PBE+D3(BJ) gives the Ga_Sn defect (site 2 of 2) in Sn2TiS3Se3 (P3m1) (site fraction 1/8) (remark: doubtful) a total spin magnetic moment of the cell of 0.447 μB and a largest atomic spin magnetic moment of 0.069 μB.
LDA predicts that Sn substituting for In in AgZn2InSe4 (P1) (1 in 4) (remark: doubtful) has a total spin magnetic moment of the cell of 0.450 μB and a largest atomic spin magnetic moment of 0.096 μB.
PBE gives a neutral Al vacancy in LaAlO3 (I4/mcm) (40-atom cell) (remark: doubtful) a total spin magnetic moment of the cell of 2.995 μB.
PBEsol predicts that the Ni_Li defect in MnLiF3 (R-3) (site fraction 1/8) has a total spin magnetic moment of the cell of 1 μB and a largest atomic spin magnetic moment of 4.521 μB.
PBEsol predicts that the V_C (q = 0) defect (next to 4 C) in SiC3 (R3m) (-0.75% equibiaxial strain in (0001) ∥ cubic {111}, supercell size: 28 atoms) has a total spin magnetic moment of the cell of 2 μB and a largest atomic spin magnetic moment of 0.176 μB.
r2SCAN predicts that the Si_Al defect in rhombohedral aluminum fluoride (site fraction 1/8) has a total spin magnetic moment of the cell of 1 μB and a largest atomic spin magnetic moment of 0.428 μB.
PBE+D3(BJ) gives the Bi_Se defect in beta-indium monoselenide (site fraction 1/16) (remark: doubtful) a total spin magnetic moment of the cell of 0.322 μB and a largest atomic spin magnetic moment of 0.054 μB.
PBEsol gives the Ge_B defect (site 1 of 2) in LaB2O4Cl (P-1) (site fraction 1/8) a total spin magnetic moment of the cell of 1 μB and a largest atomic spin magnetic moment of 0.130 μB.
r2SCAN gives the Mn_Ru defect (next to 1 Ge, 6 Ru and 6 Si) in Ru4GeSi3 (R3) (doped with 6.25% manganese) (remark: doubtful: the moment doesn't fit the electron count, so bands are partly filled on this k-mesh) a total spin magnetic moment of the cell of 3.328 μB and a largest atomic spin magnetic moment of 3.075 μB.
r2SCAN predicts that the Cl_S defect (site 2 of 2) in Cd5S2SeTe2 (Cm) (site fraction 1/6) (remark: doubtful: the moment doesn't fit the electron count, so bands are partly filled on this k-mesh) has a total spin magnetic moment of the cell of 0.559 μB and a largest atomic spin magnetic moment of 0.029 μB.
PBE predicts that the N_O defect in SnOS (P2_13) (site fraction 1/16) has a total spin magnetic moment of the cell of 1.05 μB and a largest atomic spin magnetic moment of 0.547 μB.
PBE predicts that the H_i (q = 0) defect in rutile-type vanadium(II) fluoride (supercell size: 24 atoms) has a total spin magnetic moment of the cell of 23 μB and a largest atomic spin magnetic moment of 2.687 μB.
PBE predicts that the P_O defect (site 4 of 4) in W2ZnMgO8 (P2) (site fraction 1/16) has a total spin magnetic moment of the cell of 1 μB.
HSE06 gives the V_Hg (q = 0) defect in HgCdTe2 (R3m) (supercell size: 28 atoms) (remark: doubtful) a total spin magnetic moment of the cell of 2 μB.
BLYP predicts that a neutral C vacancy (3-fold site) in TlVC2 (R3m) (28-atom cell) (remark: doubtful: the moment doesn't fit the electron count, so bands are partly filled on this k-mesh) has a total spin magnetic moment of the cell of 1.106 μB and a largest atomic spin magnetic moment of 0.286 μB.
LDA predicts that the Ga_i (q = 0) defect in AlGaN2 (P3m1) (supercell size: 36 atoms) has a total spin magnetic moment of the cell of 1 μB and a largest atomic spin magnetic moment of 0.055 μB.
PBE+D3(BJ) gives the N_O defect (site 1 of 6) in Al2Mg3O6 (R3m) (doped with 5.56% nitrogen) a total spin magnetic moment of the cell of 1 μB and a largest atomic spin magnetic moment of 0.847 μB.
AM05+U gives Mo substituting for Ta in beta-TaNO (P21/c) (1 in 8) a total spin magnetic moment of the cell of 1 μB and a largest atomic spin magnetic moment of 0.873 μB.
r2SCAN predicts that the V_K (q = 0) defect in cubic perovskite potassium nickel trifluoride (supercell size: 40 atoms) (remark: doubtful) has a total spin magnetic moment of the cell of 0.000 μB and a largest atomic spin magnetic moment of 1.753 μB.
PBE gives the O_F defect in rutile magnesium fluoride (P4_2/mnm) (doped at 1 in 16, biaxially strained by +1.5% in the (001) plane) a total spin magnetic moment of the cell of 1 μB and a largest atomic spin magnetic moment of 0.722 μB.
PBE predicts that the Ga_Sn defect (next to 4 S and 2 Se) in Sn2S3Se (Ima2) (site fraction 1/8) (remark: doubtful) has a total spin magnetic moment of the cell of 0.001 μB and a largest atomic spin magnetic moment of 0.000 μB.
LDA gives the Ge_Ga defect in Al2GaScO6 (R3) (site fraction 1/4) a total spin magnetic moment of the cell of 0.961 μB and a largest atomic spin magnetic moment of 0.229 μB.
PBE gives the V_O (q = 0) defect (next to 1 W) in tungsten trioxide (WO3) (P4/nmm) (supercell size: 32 atoms) (remark: doubtful) a total spin magnetic moment of the cell of 0.422 μB and a largest atomic spin magnetic moment of 0.096 μB.
PBE gives the Zn_Al defect (site 3 of 6) in Al2PAs (P3m1) (site fraction 1/24) (remark: doubtful: the moment doesn't fit the electron count, so bands are partly filled on this k-mesh) a total spin magnetic moment of the cell of 0.556 μB and a largest atomic spin magnetic moment of 0.051 μB.